Calculated properties

When the product complex of the gas-phase ligand exchange Ru(CH3)Cp(CO)2 + AlCl3 → RuCpCl(CO)2 + Al(CH3)Cl2 (singlet) is calculated with ωB97M-V//ωB97X-D3(BJ) (remark: not checked against measurements), the enthalpy relative to the separated reactants at 298 K is -78.9 kJ mol⁻¹.
We ran PBEsol ΔSCF on r²SCAN+rVV10 geometries on an N atom (bonded to 2 C and Zr) of intact adsorbed Zr(NEtMe)4 on bare Mo(110) (coverage 0.65 per nm²) (remark: its lab check passed, but had no case like this; the hole is probably overscreened in this small cell; a charge-transfer final state, so the main line may lie higher) and found that its N 1s core-level binding energy (CLBE, Fermi-level reference, aligned to one measured peak) is 398.18 eV.
When polar Pca2₁ orthorhombic Hf₀.₅Zr₀.₅O₂ (clamped to the polar phase's (101) plane at -1% biaxial strain, in its own lowest orientation, one quasi-random Hf16Zr16O64 cell) is calculated with PBEsol (remark: not checked against measurements), the shortest cell edge in the pseudocubic setting is 4.984 angstrom, the intermediate pseudocubic lattice parameter is 5.052 angstrom and the largest of the three pseudocubic cell lengths is 5.241 angstrom.
We ran harmonic transition-state theory on rev-vdW-DF2 on the reaction cyclo[CCHCHCHCHCH]* → cyclo[CCCHCHCHCH]* + H* on Si/Ti-terminated C54-TiSi₂(131) (axes a < b < c) (remark: this method missed its lab check on barriers) and found that its log10 of the forward rate constant in s⁻¹ at 200 °C is 5.4, its log10 of the forward rate constant in s⁻¹ at 300 °C is 6.8, its log10 of the forward rate constant in s⁻¹ at 400 °C is 7.8 and its log10 of the reverse reaction rate per site in s⁻¹ at unit coverages and 300 °C is 7.7.
We ran HSE06 on r²SCAN geometries on an In atom (bonded to 5 O and 1 H; to 6 O without the defect; 1.87 Å from the defect) at interstitial H (charge -1; as H on metal; nearest metals Ga at 1.8 Å, In at 1.9 Å, Ga at 2.2 Å, Ga at 3.2 Å and Ga at 3.3 Å) in amorphous indium gallium zinc oxide with an atomic ratio of In:Ga:Zn = 1:4:1 (remark: such values missed their lab check, which had only other elements; a learned potential made the glass; usually not the lowest form at this charge; includes a lasting rearrangement of the glass) and found that its C_Q (e²qQ/h) of ¹¹⁵In is -168 MHz.
We ran r2SCAN on an O atom (bonded to 3 Ga and 1 Zn; to 1 Ga and 3 Zn without the defect; 2.30 Å from the defect) at an O vacancy with one H 3.6 Å away (charge -1; as H on metal; the missing O was bonded to 1 Ga and 3 Zn; the metals nearest to the vacant site are Zn at 1.2 Å, Ga at 1.6 Å, Zn at 2.4 Å, Ga at 3.0 Å and Ga at 3.5 Å) in amorphous indium gallium zinc oxide with an atomic ratio of In:Ga:Zn = 1:3:2 (remark: such values missed their lab check; a learned potential made the glass; metals trap two of the electrons, and in HSE06 such forms are almost never as stable as charge +1) and found that its C_Q(¹⁷O) is 1.92 MHz and its EFG tensor asymmetry is 0.75.
We ran rev-vdW-DF2 on the reaction Ru(acac)2(CO)2* → Ru(CH3C(O)CHC(CH2)O)(acac)(CO)2* + H* on Ru(10-15) precovered with 5.9 O per nm² (1.69 nm² cell, acac: acetylacetonate) (remark: the layer rearranges into a higher form than its reference, and a lower one may exist; the search may have missed a lower arrangement of the layer) and found that its carbon-hydrogen distance in the activated complex (bond being broken) is 1.58 angstrom, its absolute value of the transition-state imaginary frequency, frozen slab is 1006 1/cm, its transition-state net Bader charge of the adsorbate is -1.15 e and its zero-point energy correction to the forward activation energy is -0.22 eV.
We ran HSE06 on a complex of arsenic at the silicon position and a silicon antisite on the carbon site in 4H-silicon carbide (4H polytype, charge 0, spin 1/2, on the hexagonal site of C and the quasi-cubic site of Si, about Cs symmetry, nucleus: As with 3 C at 1.97 to 1.98 Å and 1 Si at 2.21 Å, part of the defect and with the most spin) (remark: this charge is never the stable one; the isotropic part lacks core polarization; in a test radical the isotropic part was over 25% off the all-electron value) and found that its Fermi contact hyperfine constant of ⁷⁵As is 1404 MHz and its ⁷⁵As anisotropic HFCC (A∥ − A_iso)/2 is 43.2 MHz.
We ran ωB97M-V//r²SCAN+rVV10 on the reaction Zr* + DME(g) → Zr(DME)* (DME = 1,2-dimethoxyethane) at a top Zr atom (originally bonded to 6 F; already out on the surface, 6.4 Å from its lattice site) on ZrO₂(1̄11) (monoclinic, fluorinated surface, 18.0 F/nm²) (in a rebuilt form of the surface, 1.33 nm² cell) (remark: not checked against measurements; includes a rearrangement of the surface; the surface has many rebuilt forms, and lower ones may exist; the surface is metastable, as it has a lower form) and found that its ΔE of ligand uptake is -2.59 eV.
When the aqueous conversion of [Ru(C2O4)2(H2O)2]²⁻ (octahedral, singlet, ligand bound by 4 carboxyl O) to [Ru(C2O4)2(H2O)3]²⁻ (octahedral, singlet, ligand bound by 3 carboxyl O) (balanced by liquid water; ligand, in any protonation state: oxalate) is calculated with PBE0-D3(BJ)/SMD//B3LYP-D4 with no outer waters (remark: not checked against measurements), the change in standard Gibbs free energy at 25 °C is 26.1 kJ mol⁻¹.
We ran finite-field PBEsol on those unreacted O-H bonds that were held in place (5 per cell) around the step O-H* + Si(nPr)Cl3 → O-SiCl3* + C3H8 on (101)-oriented alpha-cristobalite SiO₂ with 4.9 Q3 Si-OH surface sites per nm² (1.6 nm² cell) (remark: not checked against measurements; the product may have lower forms; each bond is taken as a local mode) and found that its total stretching-mode intensity IIR after the reaction step (surface-normal field) is 38 km/mol.
We ran harmonic transition-state theory on RPBE//rev-vdW-DF2 on the reaction CH₂C* → CHC* + H* on Al-terminated D023-ZrAl₃(110) and found that its log10 of the forward rate constant in s⁻¹ at 200 °C is 1.4, its log10 of the forward rate constant in s⁻¹ at 300 °C is 3.5, its log10 of the forward rate constant in s⁻¹ at 400 °C is 4.9 and its log10 of the reverse reaction rate per site in s⁻¹ at unit coverages and 300 °C is 7.6.
We ran RPBE + transition-state theory with a kT/h prefactor on an O vacancy in the near-interface region of SiO₂ on strained Si₀.₇₅Ge₀.₂₅(001) (matched to Si) (2.0 Å into the amorphous SiO2 from interface 1, total charge 0, reaction: Si-Si + NH3 → Si-NH2 + H-Si) (remark: one path at one site in one model; an end point may not be fully relaxed; may include a change elsewhere in the stack; more than one step, with one saddle converged; not checked against measurements) and found that its log10 kf (kf in s⁻¹, ZPE-corrected) at 125 °C is 1.6 and its log10 kf (kf in s⁻¹, ZPE-corrected) at 400 °C is 6.5.
We ran r²SCAN+rVV10 on a freestanding (201)-oriented antipolar Pbca ZrO₂ thin film with a thickness of 8 cation layers (indexed on a 10.1 × 5.3 × 5.1 Å cell, with 6 H2O taken up on each face per 75 Å² cell) (remark: the same calculation in HSE06 missed its lab check; some molecules are loosely bound and turn easily; sensitive to the arrangement of H; the k-mesh can miss a band edge) and found that its ionization energy from the bulk VBM averaged over both surfaces is 7.12 eV.
When a complex of aluminum at the gallium position and aluminum at the gallium position in hexagonal gallium(III) nitride (charge 0, atom: Al with 4 N at 1.89 to 1.90 Å, part of the defect) is calculated with PBEsol ΔSCF on r²SCAN geometries (remark: such values missed their lab check, which had only other elements), the Al 2p BE shift referenced to the aluminum-on-gallium defect with charge 0 is 0.03 eV.
We ran G0W0 from r²SCAN + r²SCAN+rVV10 relaxation energies on beryllium at the molybdenum position in 3R-molybdenum disulphide (remark: a lower state may be missing; a doubtful quasiparticle; not converged with the cell's size; not checked against measurements) and found that its transition level ε(-1/-2) measured from the VBM is 0.90 eV.